Calculated properties

the reaction SiH2Br2* → SiHBr2* + H* on Si-terminated TaSi2(10-12) by optB88-vdW//rev-vdW-DF2 (remark: not checked against measurements) → reaction energy (each species adsorbed separately) -0.45 eV
CH3C(CH2)CH3* → CH3C(CH2)CH2* + H* on Ru(0001) by RPBE//rev-vdW-DF2 (remark: not checked against measurements) → reaction energy (each species adsorbed separately) -0.26 eV
amorphous Si2N2O (1.7 NH2/nm², 3.4 OH/nm², 3.4 NH/nm²), reaction N-H* + SnCl4 → N-SnCl3* + HCl, slab cell with a surface area of 1.18 nm² by optB88-vdW//r²SCAN+rVV10 (remark: not checked against measurements; its edge-sharing tetrahedra may be unusually reactive; one patch of a glass that a learned potential made; the slab has a lower form) → reaction energy (from the separated reactants to the separated products) 0.04 eV
dissociation of adsorbed CH3NCH2 into CH3NCH* and H* on Si-terminated C54 TiSi2(111) by rev-vdW-DF2 (remark: not checked against measurements) → reaction energy (each species adsorbed separately) 0.17 eV
bare Mo(110), reaction Mo(CO)6 → Mo(CO)5* + CO* at a full inhibitor layer of trimethoxy(phenyl)silane (bound by SiPh(OMe)3 → SiC9H13O3* + ½ H2; 1.3 per nm²), less one molecule per cell,, 1.54 nm² cell by r²SCAN+rVV10 (remark: not checked against measurements) → reaction energy (from the separated reactants to the adsorbed products) -6.34 eV
breakdown of Ti(NH3)Br already adsorbed on N/Ti-terminated TiN(100) into TiBr* and NH3* by rev-vdW-DF2 (remark: this method puts whole depositions too far uphill) → reaction energy (each species adsorbed separately) 0.37 eV
the reaction BH2OC(CH3)(CHC(CH3)(O))* → BHOC(CH3)(CHC(CH3)(O))* + H* on Cu(111) by rev-vdW-DF2 (remark: not checked against measurements) → reaction energy (each species adsorbed separately) 0.29 eV
CH2C* → CHC* + H* on Pt(111) by rev-vdW-DF2 (remark: not checked against measurements) → reaction energy (each species adsorbed separately) 0.87 eV
the reaction MoO2Cl* → MoO2* + Cl* on Si-terminated Mo3Si(110) by optB88-vdW//rev-vdW-DF2 (remark: this method puts whole depositions too far uphill) → reaction energy (each species adsorbed separately) -0.08 eV
a-SiO2 (4.1 OH/nm²), reaction O-H* + Mo(NtBu)2(NMe2)2 → O-Mo(NtBu)2(NMe2)* + HNMe2 (Mo(NtBu)2(NMe2)2 = bis(tert-butylimido)bis(dimethylamido)molybdenum) at a full inhibitor layer of acetic acid (bound by AcOH + OH* → C2H3O2* + H2O; 3.4 per nm²), less one molecule per cell,, slab cell with a surface area of 1.45 nm² by ωB97M-V//r²SCAN+rVV10 (remark: not checked against measurements; one patch of a glass that a learned potential made; the slab has a lower form) → reaction energy (from the separated reactants to the adsorbed products) -1.60 eV
surface decomposition of SiH2I* to SiHI* + H* on the Si termination of CoSi2(111) by r²SCAN+rVV10//rev-vdW-DF2 (remark: not checked against measurements) → reaction energy (each species adsorbed separately) -0.49 eV
c-[CCCH2CH2CCCH2CH]* + O* → c-[CCCH2CHCCCHCH2]* + OH* on Ir(211) by rev-vdW-DF2 (remark: not checked against measurements) → reaction energy (each species adsorbed separately) 0.05 eV
bare W(110), reaction ZrCl4 → ZrCl3* + Cl* at a full inhibitor layer of butanethiol (bound by BuSH → C4H9* + S* + ½ H2; 2.7 per nm²), 1.48 nm² cell by rev-vdW-DF2//r²SCAN+rVV10 (remark: not checked against measurements; the inhibitors move aside, over an unknown barrier) → reaction energy (from the separated reactants to the adsorbed products) -0.77 eV
4H-polytype SiC(000-1) otherwise covered by H, reaction SiH3* → SiH2* + H* (decomposition of an adsorbed fragment; the group's H moves to a surface C atom that is two bonds from its site) at two neighbouring top atoms (C-SiH3 and bare C), lateral cell area of 0.98 nm² by HSE06-D3(BJ)//r²SCAN+rVV10 (remark: not checked against measurements) → reaction energy -0.53 eV
Ti(C2H4)Cl3* → TiCl3* + C2H4* on Al-terminated Al3Ti(110) by RPBE//rev-vdW-DF2 (remark: this method puts whole depositions too far uphill) → reaction energy (each species adsorbed separately) 0.43 eV
a-Al2O3 (7.2 OH/nm²), reaction C3H9Si* + H2O → C3H10OSi + H* at a full inhibitor layer of (dimethylamino)trimethylsilane (bound by SiMe3(NMe2) + H* → SiC3H9* + C2H7N; 2.7 per nm²), slab cell with a surface area of 1.11 nm² by ωB97M-V//r²SCAN+rVV10 (remark: r2SCAN+rVV10 missed its lab check on layers' densities and losses; one patch of a glass that a learned potential made; the slab has a lower form) → reaction energy (from the separated reactants to the adsorbed products) 0.17 eV, reaction energy (from the separated reactants to the separated products) 0.58 eV, desorption energy of the gaseous product 0.41 eV
CH3NC(CH3)NCH2* + O* -> CH3NC(CH3)NCH* + OH* on Rh (111) by r²SCAN+rVV10//rev-vdW-DF2 (remark: not checked against measurements; the slab's lower magnetic state isn't used) → reaction energy (each species adsorbed separately) 0.18 eV
clean GaP(110) surface, reaction N (adatom) + P (top layer) → N (top layer) + P (adatom) (an adatom's exchange into the top layer), lateral cell area of 1.25 nm² by r²SCAN+rVV10 (remark: not checked against measurements) → reaction energy 0.91 eV, reaction energy (to the product, at the best site found) -0.19 eV
amorphous HfO2 with 6.7 OH per nm², reaction [C4H4N]* + HfCp(NMe2)3 → NMe2* + [C4H4N]Hf(C5H5)(NMe2)2 (HfCp(NMe2)3 = (cyclopentadienyl)tris(dimethylamido)hafnium) at a full inhibitor layer of pyrrole (bound by pyrrole + OH* → C4H4N* + H2O; 3.3 per nm²), less one molecule per cell,, 1.19 nm² cell by HSE06-D3(BJ)//r²SCAN+rVV10 (remark: not checked against measurements; one patch of a glass that a learned potential made) → reaction energy (from the separated reactants to the adsorbed products) -1.36 eV, reaction energy (from the separated reactants to the separated products) -0.05 eV
RuAl(110) with 1.0 Cl per nm² on the terrace, etch step *AlCl2 + *Cl → AlCl3(g) (the Al is an adatom, and takes Cl from the terrace), A = 1.00 nm² per surface cell by rev-vdW-DF2//r²SCAN+rVV10 (remark: not checked against measurements; its electronic state is in doubt; r2SCAN+rVV10's magnetism here may be an artefact) → reaction energy (to the separated products) 2.40 eV, reaction energy (to the adsorbed products, before desorption) 0.14 eV, desorption energy of the gaseous product 2.26 eV
surface reaction N(CH3)3_ads → CH3N(CH2)CH3_ads + H_ads on CoAl(110), Al/Co termination by optB88-vdW//rev-vdW-DF2 (remark: not checked against measurements) → reaction energy (each species adsorbed separately) -0.25 eV
dissociation of adsorbed CH3N into CH2N* and H* on Al-terminated θ-CuAl2(001) by optB88-vdW//rev-vdW-DF2 (remark: not checked against measurements) → reaction energy (each species adsorbed separately) 0.72 eV
the reaction Rh(C2H4)(CO)2* → Rh(CO)2* + C2H4* on Al/Rh-terminated RhAl(110) by RPBE//rev-vdW-DF2 (remark: this method puts whole depositions too far uphill) → reaction energy (each species adsorbed separately) -0.10 eV
the reaction Mo((CH3)3CN)2(N(CH3)2)(NH2)* → Mo((CH3)3CN)2(NH2)* + N(CH3)2* on Mo/N-terminated β-Mo2N(001) by optB88-vdW//rev-vdW-DF2 (remark: this method puts whole depositions too far uphill; the program warned about an electronic state) → reaction energy (each species adsorbed separately) 0.68 eV
a-TiO2 (4.1 OH/nm²), reaction O-H* + MoO2Cl2 → O-MoO2Cl* + HCl at a full inhibitor layer of 3-hexyne (bound by hexyne + H* → C6H11*; 2.7 per nm²), slab cell with a surface area of 1.46 nm² by HSE06-D3(BJ)//r²SCAN+rVV10 (remark: not checked against measurements; one patch of a glass that a learned potential made) → reaction energy (from the separated reactants to the adsorbed products) -0.71 eV
borosilicate glass with four B to 15 Si (modelled as Si30B8O72), reaction B-O + HF → B-F + H-O of one molecule with one B-O bond, at one 1.36 Å bond picked as typical, with the attacked B bonded to 3 O, and the leaving O to 1 B and 1 Si at an angle of 143° to the bond by r²SCAN+rVV10 (remark: this method missed its lab check on reaction energies; the glass is a bond-switching model) → reaction energy (from the free gas and the empty glass, negative if favourable) -0.35 eV
surface reaction CH2CHCCH* → CHCHCCH* + H* on the Si-terminated IrSi(011) surface (axes b < a < c) by RPBE//rev-vdW-DF2 (remark: not checked against measurements) → reaction energy (each species adsorbed separately) 0.11 eV
HCO_ad → CO_ad + H_ad on Al-terminated γ-TiAl (110) by optB88-vdW//rev-vdW-DF2 (remark: not checked against measurements) → reaction energy (each species adsorbed separately) -0.10 eV
a-Hf2Si2O5N2, reaction Si-N + H2O → Si-OH + H-N of one molecule with one Si-N bond, single site selected for low ETS, d(Si–N) = 1.69 Å, attacked Si bonded to 3 O + 1 N, leaving N to 1 Si + 3 Hf at θ = 95°, 97°, 138° from this bond by rev-vdW-DF2 on r²SCAN+rVV10 geometries (remark: the same calculation in r2SCAN+rVV10 missed its lab check on reaction energies; a learned potential made the glass; other bonds change too; the search is unsure in glasses with a metal; the attacked bond doesn't fully break) → reaction energy (from the free gas and the empty glass, negative if favourable) -0.54 eV
Si(001)-(2×1):H, reaction SiH3CH3(g) + H* → SiH2CH3* + H2(g) (exchange with a surface group; the two bonds swap partners) at a surface Ge atom next to Si, lateral cell size 2.36 nm² by HSE06-D3(BJ)//r²SCAN+rVV10 (remark: not checked against measurements; a state may be no true minimum) → reaction energy (from the separated reactants to the adsorbed products, before desorption) -0.47 eV, desorption energy of the gaseous product 0.03 eV
Al(CH3CH(CH2)CH3)3* → Al(CH3CH(CH2)CH3)2* + CH3CH(CH2)CH3* on the Al/Ni-terminated NiAl(110) surface by rev-vdW-DF2 (remark: this method puts whole depositions too far uphill) → reaction energy (each species adsorbed separately) -0.30 eV
β-Si3N4(0001) with 6.0 OH and 6.0 NH per nm², reaction OH* + AcOH → OAc* + H2O (AcOH = acetic acid), 1.50 nm² cell by HSE06-D3(BJ)//r²SCAN+rVV10 (remark: not checked against measurements; the slab has a lower form) → reaction energy (from the separated reactants to the adsorbed products) -0.20 eV, reaction energy (from the separated reactants to the separated products) -0.05 eV, desorption energy of the gaseous product 0.15 eV